r2SCAN+U gives VP2O7 (P21/c, no. 14) an electron DOS effective mass of 1.6 m_e, an effective DOS Nc (T = 300 K) of 4.9e+19 cm^-3, a spacing of the two lowest conduction bands in the spin channel of the CBM of 0.02 eV, an energy offset to the CBM of the other spin channel of 0.80 eV, an effective hole mass of 5.0 m_e and a m*_DOS,h of 3.8 m_e.